Cu2 Se2 Sn1 Te2 Zn1 [Fmm2] / r²SCAN+rVV10 / Cu root mean square displacement (1D RMSD) at 298 K: 0.133 Å / Zn root mean square displacement (1D RMSD) at 298 K: 0.122 Å / Sn root mean square displacement (1D RMSD) at 298 K: 0.104 Å / Te root mean square displacement (1D RMSD) at 298 K: 0.106 Å / Se root mean square displacement (1D RMSD) at 298 K: 0.105 Å
Cu2AuInS4 [I-42m] / r2SCAN meta-GGA / Cu root mean square displacement (1D RMSD) at 298 K: 0.128 Å / Au root mean square displacement (1D RMSD) at 298 K: 0.191 Å / In root mean square displacement (1D RMSD) at 298 K: 0.120 Å / S root mean square displacement (1D RMSD) at 298 K: 0.118 Å
Cd3Zn2TeSe4 [Imm2] / r²SCAN+rVV10 / Cd root mean square displacement (1D RMSD) at 298 K: 0.149 Å / Zn root mean square displacement (1D RMSD) at 298 K: 0.126 Å / Te root mean square displacement (1D RMSD) at 298 K: 0.138 Å / Se root mean square displacement (1D RMSD) at 298 K: 0.118 Å
KNaTeO3·3H2O [P31c] / r2SCAN meta-GGA / K root mean square displacement (1D RMSD) at 298 K: 0.141 Å / Na root mean square displacement (1D RMSD) at 298 K: 0.127 Å / H root mean square displacement (1D RMSD) at 298 K: 0.174 Å / Te root mean square displacement (1D RMSD) at 298 K: 0.108 Å / O root mean square displacement (1D RMSD) at 298 K: 0.140 Å
eta-carbide Mo<sub>3</sub>Co<sub>3</sub>C / r2SCAN meta-GGA / Mo root mean square displacement (1D RMSD) at 298 K: 0.074 Å / Co root mean square displacement (1D RMSD) at 298 K: 0.072 Å / C root mean square displacement (1D RMSD) at 298 K: 0.071 Å
As1 O8 Sc2 V1 [I-4m2] / r2SCAN meta-GGA / Sc root mean square displacement (1D RMSD) at 298 K: 0.070 Å / V root mean square displacement (1D RMSD) at 298 K: 0.060 Å / As root mean square displacement (1D RMSD) at 298 K: 0.062 Å / O root mean square displacement (1D RMSD) at 298 K: 0.090 Å
FeSi-type ruthenium monosilicide [P2<sub>1</sub>3] / r2SCAN meta-GGA / Ru root mean square displacement (1D RMSD) at 298 K: 0.053 Å / Si root mean square displacement (1D RMSD) at 298 K: 0.065 Å
Co1 O12 V5 [P1] / r²SCAN+U / Co root mean square displacement (1D RMSD) at 298 K: 0.087 Å / V root mean square displacement (1D RMSD) at 298 K: 0.085 Å / O root mean square displacement (1D RMSD) at 298 K: 0.116 Å
Ca(H2SO4)2(HSO4)2 [P-1] / r²SCAN+rVV10 / Ca root mean square displacement (1D RMSD) at 298 K: 0.136 Å / H root mean square displacement (1D RMSD) at 298 K: 0.205 Å / S root mean square displacement (1D RMSD) at 298 K: 0.144 Å / O root mean square displacement (1D RMSD) at 298 K: 0.181 Å
Cd1 S3 Zn2 [Cc] / r2SCAN meta-GGA / Cd root mean square displacement (1D RMSD) at 298 K: 0.118 Å / Zn root mean square displacement (1D RMSD) at 298 K: 0.108 Å / S root mean square displacement (1D RMSD) at 298 K: 0.097 Å
ordered CuAlTe<sub>1.5</sub>S<sub>0.5</sub> [C2] / r²SCAN+rVV10 / Cu root mean square displacement (1D RMSD) at 298 K: 0.125 Å / Al root mean square displacement (1D RMSD) at 298 K: 0.101 Å / Te root mean square displacement (1D RMSD) at 298 K: 0.097 Å / S root mean square displacement (1D RMSD) at 298 K: 0.097 Å
CdAl4Sb4S [R3m] / r²SCAN+rVV10 / Cd root mean square displacement (1D RMSD) at 298 K: 0.131 Å / Al root mean square displacement (1D RMSD) at 298 K: 0.110 Å / Sb root mean square displacement (1D RMSD) at 298 K: 0.105 Å / S root mean square displacement (1D RMSD) at 298 K: 0.110 Å